r²SCAN+rVV10 run on bare Co(0001), reaction [C4H9S]* + HfCl4 → Cl* + [C4H9S]HfCl3 at a full inhibitor layer of butanethiol (bound by BuSH → C4H9S* + ½ H2; 6.1 per nm²), 1.47 nm² cell (remark: an inhibitor lifts off the surface, over an unknown barrier; an unconfirmed saddle) finished: length of the reacting Hf–S bond in the transition-state structure = 2.38 angstrom, length of the reacting Hf–Cl bond in the transition-state structure = 3.34 angstrom, length of the reacting Cl–Co bond in the transition-state structure = 2.45 angstrom
r²SCAN+rVV10 run on clean (0001) facet of Ru, reaction [C6H13S]* + HfCl4 → Cl* + [C6H13S]HfCl3* at a full inhibitor layer of hexanethiol (bound by HexSH → C6H13S* + ½ H2; 5.7 per nm²), less one molecule per cell,, 1.57 nm² cell finished: length of the reacting Hf–S bond in the transition-state structure = 2.52 angstrom, length of the reacting Hf–Cl bond in the transition-state structure = 3.07 angstrom, length of the reacting Cl–Ru bond in the transition-state structure = 2.50 angstrom, length of the reacting S–Ru bond in the transition-state structure = 3.05 angstrom